Mg30CdZnO32 (P4/mmm) was studied in DFT-r2SCAN, where its G-modulus equals 127 GPa, its modulus of elasticity equals 303 GPa, its Poisson's ratio ν equals 0.20, its mass density equals 3.90 g/cm3, its inverse volume compressibility equals 167 GPa and its universal anisotropy index (5G_V/G_R + K_V/K_R − 6) equals 0.17.
Within DFT-r2SCAN, ZrPt8Al2 (Immm) is found to have a Zr-4d N(E_F) per eV per Zr atom of 0.37, a Pt-5d N(E_F) per eV per Pt atom of 0.50 and an Al-3p N(E_F) per eV per Al atom of 0.25.